First-principles data

FeTaSe2Te2 (space group P-6m2, hexagonal) | revPBE | density of states within about 0.2 eV of the Fermi level: 1.102 states/eV per atom | largest spin moment on one atom: 0.006 μB
rock-salt vanadium carbide (space group Fm-3m, cubic) | PBEsol | density of states within about 0.2 eV of the Fermi level: 0.545 states/eV per atom | mean Fermi velocity: 4.807 10⁵ m/s | shear modulus (Hill average): 232.5 GPa | Young's modulus (Hill average): 564.8 GPa | elastic constant C11: 709.4 GPa | elastic constant C12: 139.7 GPa [experiment: shear modulus 159 GPa, Young's modulus 422 GPa]
GeSiCSn (space group Cm, monoclinic) | r²SCAN | density of states within about 0.2 eV of the Fermi level: 0.274 states/eV per atom
WMoBi2I2 (space group P-6m2, hexagonal) | r²SCAN | density of states within about 0.2 eV of the Fermi level: 1.057 states/eV per atom
TaWSe4, freestanding sheet | r²SCAN | density of states within about 0.2 eV of the Fermi level: 0.486 states/eV per atom
GaAl (space group Cm, monoclinic) | r²SCAN | density of states within about 0.2 eV of the Fermi level: 0.364 states/eV per atom
iron palladium (space group R-3m, rhombohedral) | PBEsol | density of states within about 0.2 eV of the Fermi level: 0.848 states/eV per atom | mean Fermi velocity: 3.932 10⁵ m/s | spin polarisation near the Fermi level: -66.78 % | largest spin moment on one atom: 2.922 μB [experiment: FePd (CuAu type, P4/mmm): ordered moment 2.9 μB (for Fe, ordered state)]
delafossite PtCoO2 | PBE+U | density of states within about 0.2 eV of the Fermi level: 0.121 states/eV per atom
Si5C (space group I-4m2, tetragonal), +2% strain applied along the [001] axis | revTPSS | density of states within about 0.2 eV of the Fermi level: 0.064 states/eV per atom
rutile-type PdF2 (space group P42/mnm) | PBE | density of states within about 0.2 eV of the Fermi level: 0.777 states/eV per atom
PtGe3Se3Te (space group P4/mmm, tetragonal), -1% strain applied along the [110] axis | PBEsol (remark: doubtful) | density of states within about 0.2 eV of the Fermi level: 0.250 states/eV per atom
Ti4CN3 (space group C2/m) | PBEsol | density of states within about 0.2 eV of the Fermi level: 0.359 states/eV per atom
RbLi2CaSe4 (space group I4mm, tetragonal) | LDA (remark: doubtful) | density of states within about 0.2 eV of the Fermi level: 0.200 states/eV per atom
PtPd3Si4 (space group Amm2) | PBEsol | density of states within about 0.2 eV of the Fermi level: 0.209 states/eV per atom
titanium (space group Fm-3m, cubic) | PBE | density of states within about 0.2 eV of the Fermi level: 1.726 states/eV per atom | mean Fermi velocity: 3.421 10⁵ m/s | shear modulus (Hill average): 33.61 GPa | Young's modulus (Hill average): 91.51 GPa | elastic constant C11: 129.8 GPa | elastic constant C12: 100.3 GPa [experiment: Ti (P63/mmc): shear modulus 44.8 GPa (polycrystal, 298 K), Young's modulus 120 GPa (polycrystal, 99.4 wt.% purity)]
TiSSe, freestanding sheet, uniaxial ΔL/L0 = +1.2% along the in-plane direction orthogonal to a shortest lattice vector | PBEsol | density of states within about 0.2 eV of the Fermi level: 0.253 states/eV per atom | energy relative to the unstrained cell: 0.926 meV/atom | uniaxial stress, positive in tension: 0.839 N/m